When trigonal OsMnBaO6 in P312, #149 is calculated with GGA-PBEsol, the net magnetic moment is 0.33 μB/atom. When rhombohedral MoTa4SSe9 in R3m, #160 is calculated with r²SCAN+rVV10, the calculated band gap is 0.00 eV. We ran PET-OMat-S (machine-learned potential) on orthorhombic Ru5NiMoTi in Pmm2, #25 and found that its lowest optical phonon at the zone centre (negative if imaginary) is 107.5 cm⁻¹. When trigonal SrTeWO6 in P3, #143 is calculated with PET-OMat-S (machine-learned potential) (remark: without LO-TO splitting), the highest zone-center phonon frequency is 813 cm-1. We ran AM05 on orthorhombic Ni3Ti2 in Cmcm, #63 (remark: doubtful: it includes the strain energy of another functional's geometry) and found that its formation energy is -0.44 eV/atom. When In2Al5As4Sb3 in R3m (-0.75% uniaxial strain along [0001]) is calculated with r²SCAN, the mean transverse strain is 0.167 %. We ran GGA-PBEsol on Cs2CuCl3Br in I4mm and found that its formation energy is -1.39 eV/atom. We ran GGA-PBEsol on rhombohedral MnTi2ScO6 in R3, #146 and found that its density of states within about 0.2 eV of the Fermi level is 0.391 states/eV per atom, its spin polarisation near the Fermi level is -98.35 % and its largest spin moment on one atom is 4.237 μB. We ran B1WC on rhombohedral SrAsH in R3m, #160 and found that its calculated band gap is 1.41 eV. We ran PBEsol+DMFT on rhombohedral SnNiAu2 in R3m, #160 and found that its largest lasting moment of a d shell in the paramagnet is 0.171 μB, its largest instantaneous moment of a d shell is 0.973 μB and its mass enhancement of the quasiparticles is 1.460. When monoclinic ScY5Sb6 in C2/m, #12 is calculated with r²SCAN, the lattice constant a is 7.545 Å, the lattice constant b is 13.07 Å, the lattice constant c is 7.550 Å, the density is 5.774 g/cm³, the mean distance to the nearest neighbour is 3.041 Å and the β of the conventional cell is 109.5 °. When trigonal Al2GaScO6 in P-3m1, #164 is calculated with PBEsol+SOC, the calculated smallest direct gap is 3.397 eV. When cubic PtRuP in F-43m, #216 (-1% (110) biaxial strain) is calculated with r²SCAN, the density is 12.67 g/cm³, the mean distance to the nearest neighbour is 2.390 Å, the shortest distance from Pt to its first shell of neighbours is 2.394 Å, the longest distance from Pt to its first shell of neighbours is 2.417 Å and the strain normal to the (110) plane is 1.048 %. We ran GGA-PBEsol on tetragonal Ga3Pt12Ir in P4/mmm, #123 and found that its net magnetic moment is 0.05 μB/atom. When monoclinic Ga2ZnCu2S5 in Cm, #8 is calculated with GGA-PBEsol, the hole mass (harmonic mean over directions) is 0.665 m_e. When orthorhombic MgAsF5 in Immm, #71 is calculated with GGA-PBEsol (remark: doubtful: the cell is unstable against strain in DFT), the shear modulus (Hill average) is 32.04 GPa, the Young's modulus (Hill average) is 84.59 GPa, the Poisson's ratio (Hill average) is 0.320, the longitudinal speed of sound in a polycrystal is 5.974 km/s, the transverse speed of sound in a polycrystal is 3.074 km/s and the elastic Debye temperature is 429.5 K.